We ran r2SCAN-D4/SMD//B3LYP-D4 on Si–Ge bond cleavage in SiH$_2$(GeH$_3$)-GeH$_3$ (a cluster model of SiGe) by HF$_2$⁻ in aqueous solution (4 further explicit waters, etchant at 1 mol/L, associative path) (remark: this method missed its lab check; the change with temperature is unreliable; ωB97M-V's barriers for Ge and SiGe are far above those from measured etch rates) and found that its log10 of the Eyring rate constant per bond (s⁻¹) at 80 °C and 1 M etchant is -0.8. When an O atom (bonded to 1 Ga and 2 Zn; 2.65 Å from the defect) at interstitial H (charge -1; as H on metal; nearest metals Zn at 1.6 Å, Ga at 1.7 Å, Ga at 3.0 Å, Ga at 3.1 Å and Ga at 3.6 Å) in amorphous Ga-Zn oxide (Ga:Zn = 5:1) is calculated with LAK on r2SCAN geometries (remark: such values missed their lab check; a learned potential made the glass; usually not the lowest form at this charge; the sign means little, as η is near 1), the C_Q(¹⁷O) is 4.88 MHz. We ran r2SCAN on PBEsol geometries on randomly placed V atoms on Ni sites in NiSi (Pnma) (12.0 per 100 lattice sites, or 24% of the Ni sites, begun with parallel moments) (remark: a cell changed shape, which a film might not allow; this functional tends to overestimate metals' moments) and found that its Fermi-level DOS per atom is 0.38 states/(eV atom). When vacancy-assisted Mg migration in TiRu (No. 221) (on Ru's site, paired with a vacancy of Ru) is calculated with r2SCAN meta-GGA, the net atomic charge of Mg from Bader analysis, lowest-energy state is 1.51 e, the magnetic moment of Mg in the lowest-energy state is 0 μ_B, the defect-induced volume change upon relaxation, lowest-energy state is 0.9 Å3, the nearest magnesium-titanium separation in the lowest-energy state is 2.70 Å and the nearest magnesium-ruthenium separation in the lowest-energy state is 3.03 Å.